Calculated properties

The reaction [C2H3O2]* + AlMe2(OiPr) → Me* + [C2H3O2]AlMe(OiPr) (AlMe2(OiPr) = isopropoxodimethylaluminium) at a full inhibitor layer of acetic acid (bound by AcOH + OH* → C2H3O2* + H2O; 3.4 per nm²), less one molecule per cell, on amorphous SiO₂ with 4.1×10¹⁴ OH/cm² (1.45 nm² periodic slab model) was studied in ωB97M-V//r²SCAN+rVV10 (remark: not checked against measurements; a higher saddle may lie on the way; an unconfirmed saddle; one patch of a glass that a learned potential made; the slab has a lower form), where its E_TS relative to the separated reactants equals 0.03 eV and its E_a from the adsorbed state equals 1.46 eV.